Relaxed structures from a DFT study of interstitial H in amorphous In-Ga-Sn oxide (In:Ga:Sn = 1:1:1)

They can include metastable forms and reference structures, such as a clean host or a free molecule. Learned potentials proposed many of the starting structures, and made any amorphous part.

A periodic cell (Ga19HIn19O95Sn19, charge +1), relaxed in r2SCAN:
153
Lattice="12.4358 0 0 0 12.4358 0 0 0 12.4358" pbc="T T T"
O 8.088 2.234 0.113
In 8.161 10.39 0.061
O 1.175 2.064 0.227
O 10.82 9.867 0.2
In 1.935 3.997 0.306
O 0.714 11.896 0.385
O 12.193 4.57 0.615
O 2.018 6.163 0.632
Ga 2.463 10.644 0.573
O 9.594 7.654 0.67
O 6.72 8.906 0.664
O 6.166 11.483 0.731
O 8.866 12.255 0.711
O 3.925 9.504 0.822
O 10.857 1.899 0.862
O 4.806 6.976 0.948
Sn 6.757 1.008 1.015
O 6.181 4.428 1.046
Ga 7.799 7.427 0.993
O 12.427 7.623 1.406
O 9.258 4.726 1.465
O 5.06 1.79 1.608
Sn 0.11 0.9 1.699
Sn 10.808 8.745 1.91
Sn 11.028 3.849 2.039
O 2.952 3.786 2.257
Ga 1.036 6.329 2.255
O 9.079 9.918 2.318
In 5.178 10.427 2.28
O 2.274 10.829 2.406
Sn 5.05 3.485 2.532
O 1.836 1.129 2.738
O 7.31 0.414 2.832
O 7.651 6.975 2.782
O 12.18 2.49 2.946
O 11.45 11.988 2.883
In 9.325 12.066 2.919
In 4.42 7.072 2.987
O 7.284 3.29 3.087
O 0.342 4.916 3.171
Sn 8.195 5.075 3.178
O 2.292 7.135 3.36
O 5.318 5.267 3.456
O 4.184 9.019 3.515
O 0.091 9.243 3.612
Sn 1.621 3.16 3.698
O 10.053 4.501 3.828
O 10.204 8.012 3.792
Sn 2.185 9.32 3.765
O 6.652 10.122 3.791
O 4.484 11.861 3.758
Ga 2.701 12.344 3.791
Sn 8.38 9.099 4.136
O 9.276 1.356 4.199
Sn 7.199 1.708 4.389
O 5.194 2.532 4.386
In 12.111 11.152 4.8
O 2.979 4.402 4.931
O 9.264 10.836 4.907
O 1.832 11.092 4.935
Ga 11.701 8.152 4.976
Ga 5.654 11.177 5.035
O 2.486 1.627 5.057
O 7.536 5.264 5.144
In 11.537 4.864 5.277
Ga 5.657 5.339 5.272
O 0.492 3.36 5.418
O 0.17 6.63 5.393
O 4.743 6.894 5.514
O 6.76 0.11 5.556
O 12.023 0.684 5.563
In 2.369 6.358 5.603
O 2.325 8.496 5.603
Ga 10.332 1.457 5.66
O 7.795 8.36 5.834
Sn 3.941 2.818 5.958
O 11.471 9.559 6.1
O 7.568 2.532 6.223
O 10.398 3.171 6.324
O 4.916 10.101 6.327
Sn 8.701 4.186 6.382
O 9.969 5.781 6.531
Sn 0.98 1.759 6.566
O 5.289 4.21 6.671
In 5.963 8.218 6.72
Ga 8.891 11.217 6.692
Ga 3.04 9.544 6.901
O 4.571 1.185 6.977
O 9.658 0.452 7.059
O 2.413 3.036 7.31
In 6.616 0.955 7.577
O 1.829 0.38 7.71
O 2.122 6.3 7.729
O 7.474 11.557 7.855
O 1.303 9.333 7.961
Ga 11.29 9.562 8.037
O 11.937 11.352 7.99
O 11.659 7.593 8.137
O 4.147 8.467 8.055
O 9.474 10.078 8.108
H 11.748 2.969 8.229
O 3.236 10.908 8.227
Ga 3.608 0.424 8.347
O 12.216 2.107 8.272
O 8.179 4.294 8.327
Ga 10.397 6.252 8.259
O 6.192 6.418 8.313
Ga 1.026 7.595 8.536
Ga 1.284 11.162 8.476
Sn 6.096 4.422 8.567
O 6.613 9.144 8.679
In 10.847 0.456 8.802
O 6.068 2.462 8.909
O 11.018 4.568 8.939
Ga 4.904 10.073 8.876
In 3.796 6.736 9.106
In 2.303 3.71 9.165
O 4.145 4.676 9.226
O 5.137 12.045 9.227
Ga 7.962 10.372 9.275
Ga 9.475 3.598 9.45
O 9.252 6.824 9.566
O 9.519 1.795 9.826
O 3.186 1.741 9.853
In 7.239 7.399 9.916
O 11.53 9.472 10.009
O 1.998 7.363 10.149
O 1.077 11.723 10.217
In 4.957 2.671 10.725
O 1.181 4.23 10.7
O 6.38 4.374 10.694
O 7.437 11.432 10.747
O 5.069 7.142 10.807
O 8.396 9.075 10.76
O 4.945 9.798 10.751
O 10.825 12.285 10.881
In 11.657 4.785 11.046
In 10.227 8.119 11.031
O 11.869 6.84 11.093
O 9.708 4.067 11.196
Sn 5.383 11.698 11.239
In 1.993 0.763 11.356
Sn 12.145 10.781 11.412
O 5.891 1.134 11.588
Sn 9.66 1.194 11.85
O 3.875 4.07 11.894
Sn 1.081 7.523 11.944
O 7.345 6.374 11.971
O 3.464 11.923 12.035
Sn 5.264 5.531 12.082
O 1.288 9.49 12.058
Ga 5.034 8.528 12.193
In 7.985 4.303 12.283

A periodic cell (Ga19HIn19O95Sn19, charge +1), relaxed in HSE06:
153
Lattice="12.4358 0 0 0 12.4358 0 0 0 12.4358" pbc="T T T"
O 8.087 2.195 0.089
In 8.125 10.384 0.053
O 1.207 2.048 0.234
O 10.84 9.845 0.203
In 1.931 3.992 0.299
O 0.705 11.888 0.388
O 12.194 4.542 0.594
O 1.986 6.165 0.625
Ga 2.468 10.62 0.573
O 9.57 7.661 0.656
O 6.72 8.886 0.662
O 6.166 11.479 0.736
O 8.88 12.22 0.704
O 3.943 9.498 0.817
O 10.873 1.876 0.853
O 4.797 6.952 0.932
Sn 6.75 1 1.016
O 6.152 4.397 1.029
Ga 7.783 7.393 0.983
O 12.4 7.62 1.42
O 9.263 4.652 1.468
O 5.083 1.785 1.647
Sn 0.122 0.899 1.694
Sn 10.773 8.728 1.895
Sn 11.057 3.853 2.034
O 2.955 3.764 2.258
Ga 1.03 6.341 2.258
O 9.09 9.93 2.34
In 5.189 10.399 2.277
O 2.287 10.806 2.4
Sn 5.049 3.483 2.545
O 7.659 6.895 2.745
O 7.346 0.437 2.818
O 1.824 1.118 2.754
O 12.198 2.495 2.921
O 11.459 12.009 2.897
In 9.344 12.077 2.912
In 4.4 7.048 2.957
O 7.282 3.294 3.099
O 0.36 4.907 3.147
Sn 8.233 5.046 3.18
O 2.291 7.14 3.353
O 5.282 5.263 3.464
O 4.19 8.988 3.492
O 0.134 9.251 3.635
Sn 1.621 3.166 3.7
O 4.489 11.836 3.733
O 10.101 4.533 3.799
O 10.214 8.059 3.795
Sn 2.205 9.315 3.77
O 6.659 10.125 3.786
Ga 2.713 12.324 3.754
O 9.275 1.341 4.216
Sn 8.402 9.153 4.166
Sn 7.202 1.71 4.384
O 5.197 2.55 4.399
In 12.156 11.164 4.787
O 2.956 4.415 4.943
O 9.235 10.869 4.938
O 1.858 11.096 4.918
Ga 11.721 8.177 4.973
Ga 5.652 11.172 5.022
O 2.487 1.66 5.056
O 7.555 5.229 5.136
In 11.534 4.868 5.286
Ga 5.678 5.344 5.269
O 0.481 3.358 5.405
O 0.162 6.633 5.376
O 6.721 0.129 5.543
O 4.763 6.884 5.544
O 12.037 0.681 5.579
In 2.37 6.367 5.609
O 2.349 8.497 5.598
Ga 10.348 1.458 5.661
O 7.777 8.331 5.796
Sn 3.932 2.843 5.959
O 11.479 9.59 6.093
O 7.575 2.522 6.217
O 10.385 3.182 6.288
O 4.92 10.088 6.308
Sn 8.694 4.178 6.403
O 9.964 5.762 6.546
Sn 0.992 1.773 6.56
O 5.301 4.21 6.668
In 5.964 8.224 6.715
Ga 8.901 11.263 6.72
Ga 3.053 9.537 6.905
O 4.555 1.216 6.99
O 9.69 0.477 7.083
O 2.406 3.052 7.32
In 6.596 0.987 7.551
O 1.823 0.394 7.72
O 2.119 6.349 7.717
O 7.483 11.616 7.871
O 1.317 9.348 7.954
Ga 11.272 9.58 8.037
O 11.933 11.357 8.029
O 11.65 7.613 8.129
O 4.155 8.473 8.069
O 9.458 10.096 8.111
H 11.757 2.981 8.233
O 3.24 10.916 8.205
Ga 3.604 0.426 8.347
O 12.214 2.118 8.251
O 8.165 4.265 8.332
Ga 10.397 6.264 8.26
O 6.221 6.414 8.326
Ga 1.015 7.621 8.529
Ga 1.286 11.168 8.479
Sn 6.078 4.432 8.572
O 6.608 9.161 8.67
In 10.87 0.481 8.819
O 6.048 2.475 8.905
O 11.008 4.579 8.944
Ga 4.894 10.075 8.889
In 3.764 6.754 9.117
In 2.325 3.683 9.191
O 4.13 4.707 9.201
O 5.109 12.037 9.25
Ga 7.941 10.389 9.271
Ga 9.468 3.616 9.472
O 9.252 6.861 9.549
O 3.188 1.735 9.87
O 9.582 1.823 9.877
In 7.244 7.404 9.907
O 11.527 9.47 10.016
O 1.964 7.365 10.151
O 1.09 11.707 10.23
In 4.965 2.66 10.726
O 1.165 4.208 10.691
O 6.361 4.355 10.694
O 5.058 7.129 10.804
O 8.384 9.081 10.759
O 4.949 9.793 10.758
O 7.41 11.425 10.753
O 10.83 12.268 10.881
In 11.652 4.79 11.041
In 10.217 8.132 11.025
O 11.846 6.841 11.116
O 9.676 4.156 11.188
Sn 5.37 11.69 11.249
In 2 0.742 11.366
Sn 12.147 10.773 11.415
O 5.851 1.123 11.615
Sn 9.675 1.159 11.868
O 3.861 4.073 11.862
Sn 1.055 7.52 11.946
O 7.327 6.349 11.959
O 3.458 11.902 12.039
Sn 5.261 5.515 12.067
O 1.283 9.476 12.067
Ga 5.035 8.51 12.188
In 7.97 4.273 12.3

A periodic cell (Ga19In19O95Sn19), relaxed in r2SCAN:
152
Lattice="12.4358 0 0 0 12.4358 0 0 0 12.4358" pbc="T T T"
O 8.082 2.229 0.056
In 8.143 10.41 0.051
O 1.169 2.072 0.18
O 10.834 9.877 0.189
In 1.932 4.007 0.303
O 0.725 11.899 0.361
O 12.198 4.583 0.598
O 2.026 6.182 0.622
Ga 2.465 10.637 0.56
O 9.589 7.674 0.667
O 6.721 8.911 0.665
O 6.167 11.499 0.711
O 8.887 12.266 0.673
O 3.929 9.499 0.818
O 10.852 1.905 0.852
Sn 6.754 1.028 0.981
O 6.208 4.417 1.032
O 4.828 6.973 0.957
Ga 7.796 7.426 0.984
O 9.258 4.708 1.429
O 12.424 7.626 1.4
O 5.06 1.767 1.63
Sn 0.115 0.912 1.671
Sn 10.813 8.763 1.903
Sn 11.04 3.862 2.024
O 2.949 3.778 2.249
Ga 1.044 6.339 2.245
O 9.086 9.946 2.316
In 5.17 10.452 2.271
O 2.283 10.831 2.386
Sn 5.044 3.484 2.506
O 1.84 1.129 2.702
O 7.328 0.423 2.795
O 7.638 6.947 2.755
O 12.186 2.496 2.927
O 11.462 11.996 2.858
In 9.344 12.094 2.88
In 4.441 7.087 3.001
O 7.296 3.275 3.063
Sn 8.199 5.06 3.145
O 0.362 4.918 3.153
O 2.301 7.145 3.347
O 5.315 5.258 3.429
O 4.191 9.037 3.509
O 0.089 9.249 3.596
Sn 1.62 3.158 3.702
O 10.074 4.533 3.793
O 10.194 8.036 3.784
Sn 2.188 9.335 3.755
O 6.653 10.139 3.781
O 4.477 11.868 3.765
Ga 2.695 12.377 3.804
Sn 8.393 9.146 4.147
O 9.282 1.358 4.189
Sn 7.204 1.701 4.369
O 5.209 2.541 4.368
In 12.111 11.173 4.793
O 2.994 4.406 4.916
O 9.281 10.869 4.916
O 1.822 11.095 4.904
O 2.485 1.632 5.025
Ga 11.697 8.163 4.962
Ga 5.649 11.174 5.039
O 7.531 5.247 5.114
Ga 5.651 5.317 5.245
In 11.525 4.854 5.301
O 0.5 3.368 5.416
O 0.154 6.632 5.369
O 6.767 0.106 5.534
O 12.029 0.709 5.537
O 4.756 6.887 5.473
In 2.351 6.35 5.574
O 2.337 8.492 5.585
Ga 10.335 1.47 5.655
O 7.785 8.336 5.803
Sn 3.952 2.796 5.936
O 11.474 9.573 6.082
O 7.572 2.523 6.207
O 10.379 3.191 6.295
O 4.917 10.078 6.319
Sn 8.681 4.197 6.384
O 9.941 5.802 6.519
Sn 0.951 1.775 6.627
O 5.298 4.199 6.653
In 5.961 8.196 6.709
Ga 8.954 11.255 6.716
O 4.604 1.162 6.947
Ga 3.054 9.495 6.919
O 9.72 0.48 7.087
O 2.461 3.013 7.272
O 1.919 0.263 7.534
In 6.641 0.961 7.563
O 2.096 6.31 7.691
O 7.504 11.572 7.84
O 1.308 9.326 7.929
Ga 11.281 9.582 8.029
O 11.938 11.355 7.979
O 11.644 7.626 8.112
O 4.158 8.402 8.058
O 9.459 10.038 8.085
Ga 10.366 6.302 8.244
Ga 3.632 0.37 8.297
O 8.181 4.284 8.33
O 6.166 6.398 8.312
O 3.266 10.841 8.265
O 0.026 2.113 8.391
Ga 1.292 11.156 8.428
Ga 1.009 7.596 8.511
Sn 6.072 4.405 8.561
O 6.62 9.143 8.665
In 11.046 0.614 8.784
O 6.07 2.449 8.902
O 11.023 4.689 8.949
Ga 4.905 10.025 8.891
In 2.098 3.553 9.128
In 3.75 6.644 9.099
O 4.073 4.567 9.211
O 5.157 12.03 9.203
Ga 7.967 10.387 9.262
Ga 9.568 3.598 9.386
O 9.219 6.884 9.546
O 3.153 1.687 9.81
O 9.55 1.801 9.782
In 7.211 7.407 9.91
O 11.519 9.481 9.998
O 1.979 7.372 10.125
O 1.1 11.698 10.179
In 4.884 2.694 10.666
O 1.216 4.332 10.708
O 6.355 4.382 10.678
O 7.435 11.462 10.729
O 5.035 7.125 10.803
O 8.378 9.102 10.763
O 4.98 9.793 10.761
O 10.889 12.333 10.863
In 11.663 4.809 11.022
In 10.21 8.145 11.026
O 11.849 6.867 11.099
O 9.731 4.035 11.167
Sn 5.383 11.718 11.213
In 1.985 0.739 11.334
Sn 12.149 10.791 11.384
O 5.825 1.169 11.579
Sn 9.679 1.213 11.805
O 3.889 4.057 11.945
O 7.346 6.382 11.95
Sn 1.076 7.526 11.928
O 1.29 9.491 12.042
O 3.465 11.909 12.017
Sn 5.267 5.525 12.087
In 7.996 4.301 12.226
Ga 5.035 8.52 12.196

A periodic cell (Ga19HIn19O95Sn19, charge -1), relaxed in r2SCAN:
153
Lattice="12.4358 0 0 0 12.4358 0 0 0 12.4358" pbc="T T T"
In 8.241 10.469 0.033
O 10.744 9.914 0.257
O 1.272 2.138 0.355
In 2.117 4.043 0.376
O 0.597 12.016 0.397
O 6.753 8.959 0.626
Ga 2.449 10.682 0.554
O 0.081 4.818 0.729
O 9.649 7.623 0.716
O 2.167 6.343 0.803
O 3.875 9.471 0.755
O 6.055 11.503 0.778
O 8.79 12.29 0.826
Sn 6.962 0.969 0.925
O 4.945 6.999 0.873
Ga 7.83 7.49 1.011
O 10.799 1.901 1.166
O 6.41 4.581 1.15
O 5.272 1.922 1.45
O 0.018 7.781 1.351
O 9.237 4.746 1.694
Sn 0.118 0.97 1.797
Sn 11.058 3.903 1.774
Sn 10.792 8.768 1.974
Ga 0.666 6.241 2.16
O 2.978 3.803 2.342
In 5.148 10.258 2.272
O 9.078 9.895 2.37
O 2.18 10.777 2.389
Sn 5.154 3.505 2.534
In 3.847 6.824 2.567
O 1.857 1.078 2.83
O 12.431 2.794 2.821
O 7.685 7.12 2.826
O 7.271 0.468 2.86
In 9.305 12.102 2.924
O 11.457 12.058 2.979
O 11.783 5.355 3.112
O 7.171 3.364 3.225
Sn 8.036 5.171 3.267
O 3.967 8.753 3.343
O 5.106 5.35 3.42
O 1.934 6.913 3.434
O 12.413 9.223 3.631
O 4.42 11.709 3.746
Sn 1.756 3.018 3.818
O 10.158 7.962 3.849
Sn 2.053 9.241 3.762
O 6.576 10.034 3.793
Ga 2.653 12.191 3.784
Sn 8.334 9.038 4.131
O 9.244 1.358 4.273
Sn 7.15 1.702 4.42
O 5.079 2.454 4.365
O 9.508 4.369 4.404
O 9.235 10.807 4.9
O 1.737 11.027 4.936
In 12.007 11.16 4.903
O 2.946 4.368 5
Ga 11.646 8.09 5.024
Ga 5.632 11.135 5.036
O 2.428 1.594 5.184
In 11.417 4.91 5.186
O 7.25 5.492 5.185
Ga 5.393 5.393 5.262
O 0.4 3.396 5.4
O 0.132 6.608 5.545
O 6.712 0.077 5.567
O 11.957 0.734 5.59
O 2.225 8.49 5.622
In 2.299 6.346 5.701
Ga 10.233 1.441 5.771
O 4.503 6.86 5.801
O 7.754 8.552 5.937
Sn 3.938 2.772 6.027
O 11.415 9.506 6.131
O 7.514 2.555 6.213
Sn 8.578 4.331 6.257
O 4.852 10.046 6.288
O 10.254 3.118 6.635
O 9.993 5.835 6.567
Sn 0.866 1.81 6.682
O 5.22 4.199 6.686
Ga 8.805 11.113 6.685
In 5.914 8.175 6.759
Ga 3.002 9.521 6.916
O 4.578 1.157 7.02
O 9.592 0.339 7.087
O 2.362 3.062 7.344
In 6.656 0.971 7.595
O 1.817 0.409 7.751
O 2.117 6.238 7.864
O 11.957 11.289 7.917
O 7.406 11.517 7.865
O 1.311 9.309 8.033
O 4.109 8.504 8.105
Ga 11.287 9.522 8.074
O 8.177 4.492 8.179
O 11.67 7.609 8.244
O 9.467 10.088 8.156
O 3.207 10.925 8.214
O 12.077 1.992 8.297
Ga 10.373 6.264 8.293
O 6.136 6.466 8.333
Ga 3.587 0.45 8.396
Ga 10.587 3.127 8.484
Sn 6.221 4.424 8.531
Ga 1.277 11.174 8.507
Ga 1.046 7.581 8.651
O 6.586 9.149 8.718
In 10.785 0.265 8.845
O 6.061 2.471 8.9
Ga 4.877 10.1 8.899
O 11.25 4.748 8.994
In 3.901 6.73 9.111
In 2.381 3.816 9.161
O 4.264 4.667 9.317
Ga 7.933 10.372 9.31
O 5.082 12.052 9.274
O 9.639 1.985 9.57
O 9.301 6.823 9.654
O 3.192 1.8 9.9
In 7.299 7.411 9.895
O 11.509 9.525 10.057
O 2.115 7.411 10.225
O 0.918 11.83 10.209
In 5.032 2.691 10.747
O 6.525 4.364 10.714
O 1.38 4.315 10.789
O 5.21 7.158 10.79
O 8.451 9.087 10.774
O 4.838 9.828 10.757
O 7.326 11.364 10.767
O 10.512 12.197 10.898
In 11.845 4.826 11.027
H 11.812 2.015 11.111
O 11.991 6.892 11.134
In 10.281 8.12 11.089
In 1.871 0.861 11.338
Sn 5.318 11.716 11.299
O 5.977 1.121 11.541
Sn 12.017 10.881 11.458
Sn 10.102 1.731 11.62
O 10.209 3.918 11.833
O 4.064 4.104 12.031
O 7.503 6.393 11.973
Sn 1.192 7.629 12
O 1.243 9.612 12.027
O 3.363 11.992 12.018
Sn 5.485 5.54 12.07
Ga 5.077 8.556 12.138
In 8.193 4.329 12.255
O 8.263 2.244 12.367

A periodic cell (Ga19HIn19O95Sn19, charge -1), relaxed in HSE06:
153
Lattice="12.4358 0 0 0 12.4358 0 0 0 12.4358" pbc="T T T"
In 8.195 10.453 0.041
O 10.742 9.919 0.268
O 1.301 2.109 0.364
In 2.097 4.032 0.374
O 0.589 12.006 0.41
Ga 2.461 10.627 0.538
O 6.734 8.922 0.646
O 0.029 4.766 0.711
O 9.623 7.64 0.701
O 2.089 6.316 0.763
O 3.895 9.453 0.762
O 6.066 11.482 0.776
Sn 6.976 0.947 0.939
O 4.875 6.955 0.854
O 8.761 12.237 0.867
Ga 7.818 7.452 1.004
O 10.836 1.941 1.126
O 6.373 4.549 1.126
O 12.409 7.77 1.349
O 5.3 1.902 1.484
O 9.266 4.694 1.695
Sn 0.12 0.969 1.79
Sn 11.084 3.89 1.841
Sn 10.763 8.761 1.961
Ga 0.678 6.263 2.152
O 2.968 3.773 2.344
In 5.179 10.232 2.261
O 9.08 9.882 2.402
O 2.184 10.734 2.366
Sn 5.157 3.49 2.542
In 3.908 6.835 2.62
O 0.002 2.764 2.846
O 7.703 7.047 2.804
O 7.282 0.478 2.875
O 1.835 1.059 2.858
In 9.293 12.081 2.946
O 11.448 12.085 2.99
O 11.849 5.335 3.125
O 7.182 3.361 3.22
Sn 8.082 5.138 3.277
O 3.988 8.763 3.344
O 5.1 5.324 3.428
O 1.964 6.956 3.395
O 0.007 9.238 3.627
O 4.441 11.694 3.698
Ga 2.673 12.131 3.688
Sn 1.754 3.02 3.831
Sn 2.069 9.214 3.752
O 6.584 10.022 3.793
O 10.173 7.989 3.852
Sn 8.34 9.044 4.159
O 9.245 1.336 4.294
Sn 7.153 1.708 4.422
O 5.088 2.49 4.386
O 9.552 4.369 4.412
O 9.159 10.803 4.929
O 1.779 11.023 4.899
In 12.082 11.19 4.871
O 2.918 4.389 5.004
Ga 11.664 8.143 5.019
Ga 5.632 11.134 5.013
O 2.425 1.648 5.204
In 11.444 4.945 5.206
O 7.277 5.441 5.171
Ga 5.429 5.388 5.262
O 0.39 3.406 5.406
O 0.143 6.65 5.52
O 6.662 0.103 5.564
O 11.988 0.737 5.611
O 2.254 8.495 5.609
In 2.314 6.362 5.702
Ga 10.261 1.443 5.772
O 4.528 6.857 5.769
O 7.728 8.421 5.89
Sn 3.922 2.805 6.035
O 11.432 9.573 6.114
O 7.526 2.553 6.205
Sn 8.596 4.321 6.265
O 4.857 10.04 6.263
O 10.249 3.11 6.645
O 10.012 5.814 6.579
Sn 0.886 1.835 6.689
O 5.22 4.208 6.686
Ga 8.822 11.157 6.71
In 5.901 8.18 6.753
Ga 3.018 9.53 6.905
O 4.565 1.203 7.045
O 9.646 0.342 7.095
O 2.36 3.092 7.373
In 6.64 1.004 7.576
O 1.817 0.425 7.773
O 2.127 6.314 7.826
O 7.425 11.576 7.879
O 1.328 9.338 8.014
O 11.955 11.297 7.98
O 4.112 8.512 8.106
Ga 11.264 9.55 8.075
O 9.441 10.08 8.149
O 8.137 4.51 8.159
O 11.662 7.649 8.228
O 3.219 10.935 8.192
O 12.097 2.016 8.293
Ga 10.377 6.287 8.296
O 6.117 6.476 8.346
Ga 3.591 0.447 8.398
Ga 10.611 3.15 8.481
Sn 6.197 4.439 8.533
Ga 1.286 11.182 8.521
Ga 1.042 7.616 8.616
O 6.577 9.17 8.705
In 10.819 0.307 8.858
O 6.059 2.486 8.902
Ga 4.864 10.097 8.917
O 11.247 4.774 8.99
In 3.87 6.739 9.109
In 2.412 3.736 9.23
O 4.242 4.689 9.295
Ga 7.914 10.386 9.306
O 5.061 12.04 9.3
O 9.655 1.996 9.545
O 9.282 6.876 9.619
O 3.209 1.776 9.935
In 7.281 7.419 9.884
O 11.479 9.542 10.078
O 2.07 7.417 10.211
O 0.957 11.8 10.243
O 6.497 4.352 10.714
In 5.063 2.669 10.757
O 1.36 4.309 10.792
O 5.192 7.142 10.79
O 8.417 9.086 10.784
O 4.85 9.817 10.77
O 7.32 11.36 10.773
O 10.579 12.276 10.918
In 11.821 4.807 11.032
H 11.823 2.148 11.074
O 11.938 6.876 11.141
In 10.253 8.132 11.082
Sn 5.322 11.701 11.309
In 1.9 0.822 11.374
Sn 12.008 10.888 11.472
O 5.964 1.101 11.576
Sn 10.122 1.813 11.586
O 10.108 3.944 11.693
O 4.038 4.081 11.997
O 7.472 6.368 11.97
Sn 1.137 7.609 11.976
O 1.226 9.584 12.038
O 3.376 11.955 12.037
Sn 5.455 5.516 12.057
Ga 5.069 8.525 12.139
In 8.157 4.3 12.272
O 8.273 2.212 12.38

A periodic cell (Ga19HIn19O95Sn19, charge +1), relaxed in r2SCAN:
153
Lattice="12.4358 0 0 0 12.4358 0 0 0 12.4358" pbc="T T T"
O 8.077 2.307 0.052
In 8.21 10.471 0.069
O 1.178 2.123 0.268
In 2.082 4.026 0.314
O 10.808 9.946 0.252
O 0.74 11.947 0.434
Ga 2.493 10.626 0.569
O 0.058 4.809 0.684
O 9.668 7.664 0.717
O 6.766 8.932 0.65
O 8.842 12.39 0.674
O 2.159 6.301 0.808
O 3.91 9.418 0.769
O 6.144 11.471 0.765
O 4.939 6.968 0.852
Sn 6.792 1.011 0.969
Ga 7.858 7.469 1.022
O 10.846 1.817 1.075
O 6.369 4.538 1.151
O 0.032 7.782 1.34
O 5.11 1.868 1.564
Sn 11.057 3.854 1.712
O 9.241 4.715 1.682
Sn 0.166 0.935 1.768
Sn 10.825 8.81 1.962
Ga 0.661 6.236 2.155
O 2.92 3.831 2.315
O 9.088 9.977 2.32
In 5.176 10.208 2.268
O 2.207 10.739 2.395
In 3.842 6.824 2.544
Sn 5.098 3.521 2.555
O 7.315 0.466 2.821
O 1.901 1.086 2.813
O 12.41 2.747 2.782
O 7.707 7.096 2.829
In 9.345 12.156 2.892
O 11.482 12.067 2.957
O 11.784 5.321 3.067
O 7.132 3.351 3.215
Sn 8.023 5.146 3.264
O 5.074 5.358 3.442
O 1.927 6.934 3.426
O 3.985 8.732 3.37
O 12.42 9.254 3.621
O 4.447 11.692 3.714
Ga 2.675 12.151 3.723
Sn 1.733 3.033 3.787
O 10.165 8.02 3.827
Sn 2.063 9.221 3.765
O 6.597 10.031 3.786
Sn 8.37 9.094 4.117
O 9.227 1.373 4.27
Sn 7.126 1.704 4.406
O 5.041 2.464 4.39
O 9.486 4.349 4.412
O 9.284 10.848 4.882
O 1.757 11.041 4.931
In 12.027 11.19 4.893
O 2.913 4.372 5.006
Ga 11.651 8.142 5.018
Ga 5.636 11.124 5.022
In 11.367 4.991 5.133
O 2.337 1.635 5.22
O 7.24 5.485 5.196
O 0.346 3.481 5.345
Ga 5.383 5.393 5.281
O 6.701 0.077 5.538
O 0.119 6.647 5.523
O 11.914 0.757 5.613
O 2.219 8.491 5.633
In 2.289 6.356 5.655
Ga 10.168 1.437 5.798
O 4.508 6.862 5.858
O 7.81 8.678 5.959
Sn 3.891 2.776 6.05
O 11.434 9.543 6.143
O 7.506 2.542 6.205
Sn 8.569 4.319 6.27
O 4.88 10.039 6.293
Sn 0.768 1.949 6.614
O 9.969 5.84 6.572
O 10.218 3.087 6.701
O 5.195 4.192 6.697
In 5.974 8.171 6.738
Ga 8.799 11.077 6.671
Ga 3.042 9.535 6.88
O 4.528 1.133 7.009
O 9.57 0.322 7.124
O 2.312 3.059 7.396
In 6.644 0.95 7.554
O 7.385 11.479 7.83
O 1.704 0.557 7.931
O 2.093 6.185 7.86
O 12.034 11.277 7.96
O 4.122 8.551 8.118
O 1.377 9.233 8.072
Ga 11.302 9.519 8.074
O 3.149 11.014 8.106
O 8.191 4.442 8.208
O 11.67 7.604 8.246
O 9.513 10.146 8.192
O 12.048 1.991 8.325
Ga 10.366 6.257 8.296
O 6.167 6.461 8.321
Ga 3.639 0.449 8.447
Sn 6.22 4.41 8.526
Ga 10.503 3.101 8.558
Ga 1.314 11.031 8.594
H 1.264 0.997 8.681
Ga 1.034 7.542 8.692
O 6.637 9.117 8.71
In 10.786 0.225 8.848
O 6.054 2.446 8.874
Ga 4.948 10.084 8.876
In 2.22 4.264 8.97
O 11.213 4.725 9.007
In 4.001 6.779 9.111
O 5.124 11.969 9.241
O 4.236 4.689 9.3
Ga 7.952 10.371 9.306
O 9.692 1.914 9.741
O 9.326 6.82 9.682
O 3.237 1.649 9.904
In 7.331 7.396 9.908
O 11.547 9.553 10.061
O 2.139 7.294 10.224
O 1.058 11.799 10.247
In 4.95 2.703 10.666
O 1.295 4.218 10.726
O 6.511 4.356 10.692
O 4.913 9.806 10.749
O 7.41 11.43 10.749
O 5.268 7.146 10.792
O 8.457 9.105 10.792
In 11.781 4.821 11.04
O 10.812 12.351 10.964
O 11.996 6.891 11.102
In 10.301 8.157 11.095
Sn 5.379 11.697 11.275
In 2.039 0.812 11.427
Sn 12.139 10.854 11.485
O 5.872 1.142 11.568
Sn 9.762 1.461 11.811
O 10.231 3.72 11.847
O 4.034 4.082 12.009
O 7.526 6.367 11.99
Sn 1.204 7.578 11.998
O 1.324 9.556 11.991
Sn 5.475 5.499 12.068
Ga 5.111 8.528 12.138
O 3.471 11.923 12.091
In 8.214 4.349 12.236
